First-principles data

Task: estimate the G0W0@ωB97X-D3(BJ)//ωB97X-D3(BJ) result for gaseous SnMe3(NiPr2) (name: (diisopropylamido)trimethyltin) (remark: not checked against measurements).
Answer: negative of the energy of occupied level 20 relative to vacuum, counted from the highest, degenerate levels grouped 24.7 eV and negative of the energy of occupied level 21 relative to vacuum, counted from the highest, degenerate levels grouped 27.0 eV